Calculated properties

Nb, P = 16 GPa
functional: LAK
DOS within ~0.2 eV of E_F: 1.391 states/eV per atom
mean Fermi speed: 6.038 10⁵ m/s

zinc-blende SiGe (space group F-43m)
functional: HSEsol
calculated E_g: 1.11 eV
measured: Si0.5Ge0.5 (alloy, amorphous): optical gap = 1.45 eV (film, hydrogenated a-Si,Ge:H, about 50 at.% Ge, glow discharge, Tauc plot)